Boltzmann equation in PET-MAD, on a structure that the potential relaxed and DFT didn't run on Ga5Al7O16 in R3m, temperature: 300 finished: average lattice thermal conductivity at 300 K from the Boltzmann transport equation with a machine-learned potential = 3.23 W m-1 K-1, highest principal lattice thermal conductivity at 300 K from the Peierls–Boltzmann equation with a machine-learned force field = 3.86 W m-1 K-1, LTC in the most thermally resistive direction at 300 K from the phonon Boltzmann equation with MLIP force constants = 1.97 W m-1 K-1, ratio of largest to smallest principal lattice thermal conductivity at 300 K from the phonon Boltzmann equation with a machine-learnt potential = 1.95, MLIP-BTE average κ_lat at 300 K with no isotope scattering = 3.36 W m-1 K-1, mean ratio of phonon linewidth to phonon frequency at 300 K from the Boltzmann equation with MLIP force constants = 1.92 %
Boltzmann equation in PET-MAD, on a structure that the potential relaxed and DFT didn't run on LiAsTeO₆ in #102, temperature: 300 finished: average lattice thermal conductivity at 300 K from the Boltzmann transport equation with a machine-learned potential = 18.36 W m-1 K-1, highest principal lattice thermal conductivity at 300 K from the Peierls–Boltzmann equation with a machine-learned force field = 20.21 W m-1 K-1, LTC in the most thermally resistive direction at 300 K from the phonon Boltzmann equation with MLIP force constants = 17.44 W m-1 K-1, ratio of largest to smallest principal lattice thermal conductivity at 300 K from the phonon Boltzmann equation with a machine-learnt potential = 1.16, MLIP-BTE average κ_lat at 300 K with no isotope scattering = 18.65 W m-1 K-1, mean ratio of phonon linewidth to phonon frequency at 300 K from the Boltzmann equation with MLIP force constants = 1.21 %
Boltzmann equation in PET-MAD, on a structure that the potential relaxed and DFT didn't run on MgZnNBr in #61, temperature: 300 finished: average lattice thermal conductivity at 300 K from the Boltzmann transport equation with a machine-learned potential = 1.79 W m-1 K-1, highest principal lattice thermal conductivity at 300 K from the Peierls–Boltzmann equation with a machine-learned force field = 1.89 W m-1 K-1, LTC in the most thermally resistive direction at 300 K from the phonon Boltzmann equation with MLIP force constants = 1.67 W m-1 K-1, ratio of largest to smallest principal lattice thermal conductivity at 300 K from the phonon Boltzmann equation with a machine-learnt potential = 1.13, MLIP-BTE average κ_lat at 300 K with no isotope scattering = 1.83 W m-1 K-1, mean ratio of phonon linewidth to phonon frequency at 300 K from the Boltzmann equation with MLIP force constants = 2.31 %
Boltzmann equation in PET-MAD, on a structure that the potential relaxed and DFT didn't run on ZrW2N4 in P212121, temperature: 300 finished: average lattice thermal conductivity at 300 K from the Boltzmann transport equation with a machine-learned potential = 42.19 W m-1 K-1, highest principal lattice thermal conductivity at 300 K from the Peierls–Boltzmann equation with a machine-learned force field = 52.11 W m-1 K-1, LTC in the most thermally resistive direction at 300 K from the phonon Boltzmann equation with MLIP force constants = 24.96 W m-1 K-1, ratio of largest to smallest principal lattice thermal conductivity at 300 K from the phonon Boltzmann equation with a machine-learnt potential = 2.09, MLIP-BTE average κ_lat at 300 K with no isotope scattering = 46.36 W m-1 K-1, mean ratio of phonon linewidth to phonon frequency at 300 K from the Boltzmann equation with MLIP force constants = 0.26 %
Boltzmann equation in PET-MAD, on a structure that the potential relaxed and DFT didn't run on MgTiAs₂O₆ in #156, temperature: 300 finished: average lattice thermal conductivity at 300 K from the Boltzmann transport equation with a machine-learned potential = 4.66 W m-1 K-1, highest principal lattice thermal conductivity at 300 K from the Peierls–Boltzmann equation with a machine-learned force field = 4.80 W m-1 K-1, LTC in the most thermally resistive direction at 300 K from the phonon Boltzmann equation with MLIP force constants = 4.37 W m-1 K-1, ratio of largest to smallest principal lattice thermal conductivity at 300 K from the phonon Boltzmann equation with a machine-learnt potential = 1.10, MLIP-BTE average κ_lat at 300 K with no isotope scattering = 4.68 W m-1 K-1, mean ratio of phonon linewidth to phonon frequency at 300 K from the Boltzmann equation with MLIP force constants = 4.30 %
Boltzmann equation in PET-MAD, on a structure that the potential relaxed and DFT didn't run on Ag₂CuTaS₄ in #111, temperature: 300 finished: average lattice thermal conductivity at 300 K from the Boltzmann transport equation with a machine-learned potential = 1.42 W m-1 K-1, highest principal lattice thermal conductivity at 300 K from the Peierls–Boltzmann equation with a machine-learned force field = 1.59 W m-1 K-1, LTC in the most thermally resistive direction at 300 K from the phonon Boltzmann equation with MLIP force constants = 1.33 W m-1 K-1, ratio of largest to smallest principal lattice thermal conductivity at 300 K from the phonon Boltzmann equation with a machine-learnt potential = 1.20, MLIP-BTE average κ_lat at 300 K with no isotope scattering = 1.42 W m-1 K-1, mean ratio of phonon linewidth to phonon frequency at 300 K from the Boltzmann equation with MLIP force constants = 4.98 %
Boltzmann equation in PET-MAD, on a structure that the potential relaxed and DFT didn't run on LiCaN in Pca21, temperature: 300 finished: average lattice thermal conductivity at 300 K from the Boltzmann transport equation with a machine-learned potential = 2.65 W m-1 K-1, highest principal lattice thermal conductivity at 300 K from the Peierls–Boltzmann equation with a machine-learned force field = 3.08 W m-1 K-1, LTC in the most thermally resistive direction at 300 K from the phonon Boltzmann equation with MLIP force constants = 2.17 W m-1 K-1, ratio of largest to smallest principal lattice thermal conductivity at 300 K from the phonon Boltzmann equation with a machine-learnt potential = 1.42, MLIP-BTE average κ_lat at 300 K with no isotope scattering = 2.66 W m-1 K-1, mean ratio of phonon linewidth to phonon frequency at 300 K from the Boltzmann equation with MLIP force constants = 3.27 %
Boltzmann equation in PET-MAD, on a structure that the potential relaxed and DFT didn't run on BeSiP₂ in #26, temperature: 300 finished: average lattice thermal conductivity at 300 K from the Boltzmann transport equation with a machine-learned potential = 110.61 W m-1 K-1, highest principal lattice thermal conductivity at 300 K from the Peierls–Boltzmann equation with a machine-learned force field = 136.91 W m-1 K-1, LTC in the most thermally resistive direction at 300 K from the phonon Boltzmann equation with MLIP force constants = 96.72 W m-1 K-1, ratio of largest to smallest principal lattice thermal conductivity at 300 K from the phonon Boltzmann equation with a machine-learnt potential = 1.42, MLIP-BTE average κ_lat at 300 K with no isotope scattering = 113.05 W m-1 K-1, mean ratio of phonon linewidth to phonon frequency at 300 K from the Boltzmann equation with MLIP force constants = 0.26 %